DFT results

r2SCAN+rVV10 run on Hf0.5Zr0.5O2:Sr,Nb (6.25 and 12.5 cat%, respectively) in the monoclinic P21/c phase, unstressed, disorder represented by a single Hf13Zr13Nb4Sr2O64 quasirandom cell finished: monoclinic angle = 98.9 degrees, volume per cation site = 34.87 Å³